Simulation summary

At the r²SCAN level, GaRh3Se6 in I41/amd shows a net magnetization of 0.00 μB/atom.
At the r²SCAN level, tetragonal AlPt₂Ti₂Sb in P4̄m2, tetragonal shows a net magnetization of 0.00 μB/atom.
At the r²SCAN level, cubic CoTiPo in F4̄3m, cubic shows a net magnetization of 0.00 μB/atom.
According to r2SCAN+U+rVV10, monoclinic Ni₃NaO₆ in C2/m, monoclinic (remark: the magnetic order is undecided) has a net magnetization of 0.10 μB/atom.
According to r²SCAN, hexagonal Be₃BN₃ in P6₃/mmc, hexagonal has a net magnetization of 0.00 μB/atom.
According to r²SCAN, CdGeSe2 in Pnma has a net magnetization of 0.00 μB/atom.
At the r²SCAN level, trigonal Zr₆C₅Sb₂ in P3̄m1, trigonal shows a net magnetization of 0.00 μB/atom.
According to r²SCAN, monoclinic HfCu₂Ba₂Te₅ in C2/m, monoclinic has a net magnetization of 0.00 μB/atom.